Calculated properties

| compound | space group | theory | result |
|---|---|---|---|
| MgRh$_{14}$Cu | P4/mmm, no. 123 | r²SCAN | unsigned quadrupole coupling constant (QCC) of Cu 3.17 MHz; highest NQR transition frequency for Cu 1.59 MHz |
| MgTiPd$_{2}$Al$_{2}$ | P$\bar{3}$m1, no. 164 | r²SCAN | principal EFG component V$_{zz}$ at the Al site 3.78 ×10²¹ V/m²; Al-site field-gradient asymmetry parameter 0.01; unsigned quadrupole coupling constant (QCC) of Al 13.4 MHz; highest NQR transition frequency for Al 4.01 MHz |
| C$_{10}$H$_{5}$ClO$_{3}$ | P$\bar{1}$, no. 2 | r²SCAN+rVV10 | energy above the convex hull 315 meV per atom; cohesive energy 5.41 eV/atom; density ρ 1.72 g/cm^3 |
| Ti$_{11}$CuP$_{8}$ | Pbam, no. 55 | r²SCAN | minimum Cu–P interatomic distance 2.41 Å; minimum Ti–P interatomic distance 2.43 Å |
| MgCrO4 | C2/m | r²SCAN | rate of change of the band gap with pressure -2.2 meV/GPa; calculated derivative of the band gap with respect to ln V 0.21 eV; calculated dE_g^dir/d ln V 0.21 eV; hydrostatic bulk modulus 95.9 GPa |
| Co$_{5}$MnSe$_{8}$ | F$\bar{4}$3m, no. 216 | r²SCAN | energy above the convex hull 18 meV per atom; cohesive energy 3.77 eV/atom; density ρ 6.36 g/cm^3 |
| ThNF | R-3m | r²SCAN | shear modulus μ 66.8 GPa; tensile modulus 174 GPa; Poisson's ratio σ 0.30; density ρ 9.34 g/cm^3; hydrostatic bulk modulus 146 GPa; elastic anisotropy (universal index) 0.16 |
| Ni$_{4}$Pd$_{3}$Pt$_{2}$ | C2/m, no. 12 | r²SCAN | m(Pt) 0.40 Bohr magnetons |
| Ca$_{4}$In$_{3}$Sn | P4/mmm, no. 123 | r²SCAN | principal EFG component V$_{zz}$ at the Sn site -3.06 ×10²¹ V/m²; Sn-site field-gradient asymmetry parameter 0.00 |
| RhCu$_{8}$Zn$_{6}$ | R$\bar{3}$, no. 148 | r²SCAN | R(450 nm) 54 %; R(550 nm) 66 %; R(633 nm) 70 %; R(650 nm) 70 % |
| SbBrO$_{2}$F$_{6}$ | P2/c, no. 13 | r²SCAN with spin–orbit coupling | spin-splitting energy ΔE (VB) 0.00 meV; valence-band spin-splitting constant 0.00 eV Å; conduction-band spin splitting 0.00 meV; spin-splitting parameter α of the conduction band 0.00 eV Å |
| YPd$_{7}$As$_{2}$ | I4/mmm, no. 139 | r²SCAN | ε$_{2}$ at 3 eV excluding the intraband (Drude) term 13; ε$_{2}$ at 5 eV excluding the intraband (Drude) term 8.2 |